Mo3Al in Pm-3n, Cr3Si-type structure, in tension along [110], other stresses relaxed / DFT (r2SCAN) / length of the most stretched Mo–Al bond at 12.5% tensile strain: 3.033 Å / length of the most stretched Mo–Al bond at 15% tensile strain: 3.083 Å / length of the most stretched Mo–Al bond at 17.5% tensile strain: 3.130 Å / length of the most stretched Mo–Al bond at 20% tensile strain: 3.176 Å / length of the most stretched Mo–Al bond at 22.5% tensile strain: 3.227 Å / length of the most stretched Mo–Al bond at 25% tensile strain: 3.272 Å